First-principles data

Calculations on a surface Ta atom (bonded to 10 Ta, and to O of the adsorbate; level with the adsorbate-free surface's top heavy atom; one of 2 alike) beside reacted MeOH (split into CH3O (on Ta) and H (on Ta)) on adsorbate-free Ta (110) facet (surface coverage 0.81 nm⁻²) with r²SCAN+rVV10 (remark: other products may be lower) yield a shortest bond length Ta-Ta of 2.79 Å, a longest bond length Ta-Ta of 3.30 Å and a bond length Ta-O (to the adsorbate) of 2.21 Å.